DFT results

SiS2 (P21/c) / PBE+D3 (remark: doubtful: it includes the strain energy of another functional's geometry) / energy per atom referenced to the Ibam structure: 0.980 meV per atom
SiSe2 (P-3m1) / PBEsol+D3 / energy per atom referenced to the Ibam structure: -1.49 meV per atom